DFT results

crystal, space group, theory, result
ScPtIn, P-62m, r²SCAN, reflectivity for light of wavelength 450 nm 48 %; reflectivity for light of wavelength 550 nm 60 %; reflectivity for light of wavelength 633 nm 55 %; reflectivity for light of wavelength 650 nm 55 %
AgAuZn4, F-43m, r²SCAN, electric field gradient (EFG) V_zz at silver nuclei 0.00 ×10²¹ V/m²; electric field gradient (EFG) V_zz at gold nuclei 0.00 ×10²¹ V/m²; electric field gradient (EFG) V_zz at zinc nuclei -4.22 ×10²¹ V/m²; Zn-site field-gradient asymmetry parameter 0.00; absolute value of the nuclear quadrupole coupling constant of zinc 12.4 MHz; position of the highest-frequency peak in the zinc NQR spectrum 3.73 MHz